{"compound": "Al(HF₂)F₂", "space_group": "#12", "method": "DFT (r2SCAN)", "magnetization M [Bohr magnetons per atom]": 0.00}
{"compound": "Sc₂SeS₂", "space_group": "#70", "method": "r2SCAN+rVV10", "V/N [Å^3/atom]": 22.0}